DFT results

C40 NbSi2 in P6422
functional: r2SCAN+rVV10
relaxed volume difference with respect to the rev-vdW-DF2 value: -1.5 %

C54 TiSi$_{2}$
functional: RPBE
relaxed volume difference with respect to the rev-vdW-DF2 value: 2.1 %

hcp Zn in P63/mmc
functional: RPBE
relaxed volume difference with respect to the rev-vdW-DF2 value: 6.0 %